Calculated properties

| Formula | System | Method | Remark | Result |
|---|---|---|---|---|
| isolated Cu adatom on Cu(111) with 0.25 ML of Ta substituted into the surface layer | - | transition-state theory on r2SCAN+rVV10 | not checked against measurements; the added element's arrangement is assumed; the prefactor is assumed, and may be tenfold off | exchange rate per path with a surface atom at 25 °C 150000 s⁻¹; exchange rate per path with a surface atom at 100 °C 4.5e+06 s⁻¹; exchange rate per path with a surface atom at 250 °C 2.1e+08 s⁻¹; exchange rate per path with a surface atom at 400 °C 1.8e+09 s⁻¹ |
| amorphous InGaZnO4 of low density (5.53 g/cm³) | O atom (bonded to 1 In, 1 Ga and 1 Zn; 3.09 Å from the defect) at an O vacancy holding one H (charge -1; as H on metal; the missing O was bonded to 1 Ga and 3 Zn; nearest metals Zn at 2.0 Å, Ga at 2.2 Å, Zn at 2.5 Å, Zn at 2.5 Å and Zn at 2.7 Å) | r2SCAN meta-GGA | not checked against measurements; a learned potential made the glass; it may ionize in a larger cell; metals trap two of the electrons, and in HSE06 such forms are almost never as stable as charge +1; without the cell's charged background, about 0.2 eV higher per unit of positive charge; with the core hole its sign may differ | initial-state ΔBE(O 1s) vs. the O mean in the defect-free film 0.36 eV; initial-state ΔBE(O 1s) vs. the same atom without the defect 0.20 eV |
| amorphous SiO2 with a methylated surface, used as a model of SiOCH, having 2.8 Si-CH3 and 1.4 OH per square nanometer | reaction O-H* + Mo(NtBu)2(NMe2)2 → O-Mo(NtBu)2(NMe2)* + HNMe2 (Mo(NtBu)2(NMe2)2 = bis(tert-butylimido)bis(dimethylamido)molybdenum), A = 1.45 nm², P = 10 Pa | transition-state theory on ωB97M-V//r2SCAN+rVV10 | not checked against measurements; one patch of a glass that a learned potential made; the slab may have a lower form | E_a,des of the gaseous product at 250 °C (Arrhenius) 0.73 eV; log10 k_des (k_des in s⁻¹) for the gaseous product at 250 °C 11.2 |
| perovskite-type SrTiO3 | (110) film at +3% biaxial strain, space group Cc, pseudocubic axes a ≤ b | DFT-LDA | the same calculation in r2SCAN+rVV10 missed its lab check; the cell is polar, so this may be a frozen ferroelectric's response; r2SCAN+rVV10 missed a lab check of how strain shifts anatase's soft mode; omits the quantum motion that keeps real SrTiO3 non-polar | soft TO mode frequency for E ∥ a 95 1/cm; soft-mode frequency along the b axis 95 1/cm; soft-mode frequency (E ∥ c) 61 1/cm; soft-mode fraction of the ionic dielectric constant along a 0.36; soft-mode fraction of the ionic dielectric tensor component ε_ion,bb 0.36; fraction of the c-axis ionic permittivity due to the soft mode 0.23 |